Simulation summary

HSE06 hybrid DFT run on zinc-blende GaAs (F-43m), interstitial As, in its lowest form at each charge (remark: a charge isn't stable at this strain) finished: ε(0/-1) − E_VBM at ΔV/V = +1.5% (hydrostatic) = 0.898 eV, thermodynamic transition level 0/-1 above the valence band edge for -2% biaxial strain on (001), in the most stable defect orientation = 0.690 eV, thermodynamic transition level 0/-1 above the valence band edge for +2% biaxial strain on (001), in the most stable defect orientation = 0.680 eV, defect level E(0/-1) − Ev in the most stable orientation, uniaxially stressed along [110] to +1% strain = 0.874 eV